At the HSE06-D3(BJ)//r2SCAN+rVV10 level, H2 adsorbed on a full inhibitor layer of (dimethylamino)dimethyl(octyl)silane (bound by SiMe2(nOct)(NMe2) + H* → SiC10H23* + C2H7N; 2.8 per nm²) on a-SiO2 with a surface OH coverage of 4.1 per nm² (in-plane cell area 1.45 nm²) (remark: r2SCAN+rVV10 missed its lab check on layers' densities and losses; one patch of a glass that a learned potential made; the reference surface relaxed to a lower form; the slab has a lower form) shows an energy change on adsorption of the intact molecule (negative if bound) of -0.03 eV. According to rev-vdW-DF2//r2SCAN+rVV10, MoO2Cl2 adsorbed on a full inhibitor layer of butanethiol (bound by BuSH → C4H9S* + ½ H2; 6.1 per nm²), less one molecule per cell, on clean W(110) surface (in-plane cell area 1.48 nm²) (remark: not checked against measurements; it binds more strongly between the inhibitors; the adsorbed precursor is ionized, so this holds only at about one per cell; the reference layer relaxed to a lower form) has an energy change on adsorption of the intact molecule (negative if bound) of -0.84 eV. According to optB88-vdW//r2SCAN+rVV10, tetrakis(dimethylamido)hafnium adsorbed on a full inhibitor layer of diethyl disulfide (bound by Et2S2 → 2 C2H5S*; 2.5 per nm²) on clean Ru(0001) surface (in-plane cell area 1.57 nm²) (remark: not checked against measurements) has an energy change on adsorption of the intact molecule (negative if bound) of -0.88 eV. According to optB88-vdW//r2SCAN+rVV10, MoCl5 adsorbed on a full inhibitor layer of octylphosphonic acid (bound by OctPO3H2 → PC8H18O3* + ½ H2; 5.0 per nm²) on bare (100) face of TiN (in-plane cell area 1.78 nm²) (remark: not checked against measurements; the adsorbed precursor is ionized, so this holds only at about one per cell) has an energy change on adsorption of the intact molecule (negative if bound) of -1.12 eV. At the r2SCAN+rVV10 level, bis(ethylcyclopentadienyl)ruthenium adsorbed on a full inhibitor layer of butylsilane (bound by SiH3(nBu) → SiC4H11* + ½ H2; 6.1 per nm²), less one molecule per cell, on clean Cu(111) surface (in-plane cell area 1.48 nm²) (remark: not checked against measurements) shows an energy change on adsorption of the intact molecule (negative if bound) of -0.85 eV. At the r2SCAN+rVV10 level, tetrakis(dimethylamido)hafnium adsorbed on Cl-covered m-HfO2(-111) (terminal: 2.3 nm⁻², bridging: 6.9 nm⁻²) (in-plane cell area 1.31 nm²) (remark: not checked against measurements; includes the strain of a crowded layer) shows an energy change on adsorption of the intact molecule (negative if bound) of -0.73 eV. According to rev-vdW-DF2//r2SCAN+rVV10, tetrakis(dimethylamido)hafnium adsorbed on a full inhibitor layer of aniline (bound by aniline → C6H6N* + ½ H2; 3.9 per nm²), less one molecule per cell, on (2×1)-O/Mo(110) with 1/2 ML of O at 3-fold sites (in-plane cell area 1.82 nm²) (remark: not checked against measurements) has an energy change on adsorption of the intact molecule (negative if bound) of -0.72 eV.